Sn8Pb in I4/mmm; SevenNet-l3i5 (machine-learned potential); cell volume per atom 28.5 Å³ per atom
Li2TiCl6 in P-31m; PET-OMAD-S+D3(BJ) (machine-learned potential); softest optical mode frequency at q = 0 (negative if unstable) 90.73 1/cm
HgZn3STe3 in R3m; hybrid DFT (HSE06); calculated band gap 0.57 eV
LiSnCl3 in Pm; SOGGA; heat of formation -1.32 eV/atom
BaEuAg2Cu2Ge4 in C222, +2% uniaxial strain along [001]; DFT (r2SCAN) (remark: doubtful); DOS within ~0.2 eV of E_F 0.532 states/eV per atom
Sn5SSe3Te in R3m, at 2 GPa; DFT-PBEsol; volume change -3.356 %
Sr2HfNbS6 in P4/mmm; PBEsol+DMFT; largest persistent d-electron local moment in the paramagnet 0.266 μ_B; largest instantaneous d-shell magnetic moment 1.700 μ_B; quasiparticle mass renormalization 1.175
Ga3Se2S in P3m1, -0.75% biaxial strain in the (0001) plane; TASK (remark: doubtful); effective mass of electrons 0.60 m0
MgMn2GeO6 in R3; DFT-PBEsol (remark: not the ground state); largest atomic spin magnetic moment 4.152 μ_B
CaIrO3-type Al2O3, at 4.5 GPa; DFT-PBEsol; effective mass of electrons 0.36 m0
MgCdZn4Te6 in Cm; DFT-PBEsol; directional harmonic mean hole mass ⟨1/m_h*⟩⁻¹ 0.249 m0
NiSe2 in P63/mmc; PET-OMat-S (machine-learned potential) (remark: doubtful: it includes the strain energy of another functional's geometry); heat of formation -0.11 eV/atom; vs measured: NiSe2 (Pa-3): formation enthalpy -115.5 kJ/mol (298.15 K, direct reaction calorimetry)
Zn2ScAl3O8 in Cm; SCAN; calculated minimum direct band gap 3.437 eV
NbFe2B4 in Immm; SevenNet-0 (machine-learned potential); heat of formation -0.52 eV/atom
Co3Ni in I4/mmm, at 2 GPa; DFT-PBEsol; cell volume per atom 10.3 Å³ per atom
GaSb in Pa-3, +1.6% biaxial strain in the (111) plane, other dimensions held; DFT (r2SCAN); DOS within ~0.4 eV of E_F 0.138 states/eV per atom; E(ε) − E(0) 4.879 meV per atom; average in-plane stress (tensile positive) 1.849 GPa
GaSbSe2Te in P3m1; HSE06+D3(BJ); heat of formation -0.34 eV/atom
RuCo in Pmma; DFT (r2SCAN); cell volume per atom 12.1 Å³ per atom
BaCu4Se3 in Cmcm, -1.5% biaxial strain in the (100) plane; DFT (LDA) (remark: doubtful: the gap is so narrow that the bands may be crossed or inverted); calculated minimum direct band gap 0.251 eV
V4Ni in Fmmm, at 12 GPa; DFT-PBEsol; bulk modulus B_0 252 GPa
BaPb3 in R-3m; PET-MAD-S 1.6 (machine-learned potential); cell volume per atom 34.3 Å³ per atom
Pd3Ga in P63/mmc; PBEsol+DMFT; largest persistent d-electron local moment in the paramagnet 0.028 μ_B; largest instantaneous d-shell magnetic moment 0.705 μ_B; quasiparticle mass renormalization 1.048
WAs2 in I4/mcm; DFT (r2SCAN); DOS within ~0.2 eV of E_F 0.558 states/eV per atom
Ir5Co in Cmmm; SevenNet-0 (machine-learned potential); softest optical mode frequency at q = 0 (negative if unstable) 57.02 1/cm